DFT results

r²SCAN run on Cd3WV2Ti2 [P4/mmm] finished: mean surface energy of the equilibrium shape = 1.26 J/m², share of the equilibrium shape on its main form of face = 47 %, flatness of the equilibrium shape = 2.06, elongation of the equilibrium shape = 1, sphericity of the equilibrium shape = 0.85, formation energy of a 5 nm particle = 0.175 eV per atom
r2SCAN+D4 run on Ge2Si5H2 [Cm] finished: energy of formation = 0.04 eV per atom